Simulation summary

2H-WS2 in P63/mmc, Ni replacing W by HSE06 → nearest-neighbour Ni–S distance, charge state 0 2.19 Å, off-center displacement of Ni (charge state 0) 0.56 Å, nearest-neighbour Ni–S distance, charge state -1 2.37 Å, off-center displacement of Ni (charge state -1) 0.04 Å, nearest-neighbour Ni–S distance, charge state -2 2.26 Å, off-center displacement of Ni (charge state -2) 0.44 Å
hexagonal CdS, Ni replacing Cd by HSE06 → nearest-neighbour Ni–S distance, charge state 0 2.34 Å, off-center displacement of Ni (charge state 0) 0.09 Å